DFT results

crystal  symmetry  method  result
ordered YInAl1.5Ga0.5O6  #146  PBEsol  density 5.642 g/cm³; mean distance to the nearest neighbour 1.987 Å; lattice constant a 5.293 Å; lattice constant c 27.30 Å; mean distance from Ga to its 6 nearest neighbours 2.037 Å; mean distance from Al to its 6 nearest neighbours 1.960 Å
GaAlAsP  I212121  PBE  density 3.792 g/cm³; mean distance to the nearest neighbour 2.411 Å; lattice constant a 5.623 Å; lattice constant b 5.624 Å; lattice constant c 11.22 Å; mean distance from P to its 4 nearest neighbours 2.393 Å
ordered In0.2Ga0.8As0.2P0.8  #82  PBEsol  density 4.566 g/cm³; mean distance to the nearest neighbour 2.382 Å; lattice constant a 8.796 Å; lattice constant c 5.571 Å; mean distance from As to its 4 nearest neighbours 2.450 Å; mean distance from P to its 4 nearest neighbours 2.402 Å
Sn3Sr  #221  PBE  density 6.341 g/cm³; mean distance to the nearest neighbour 3.451 Å; lattice constant a 4.880 Å; mean distance from Sn to its 12 nearest neighbours 3.451 Å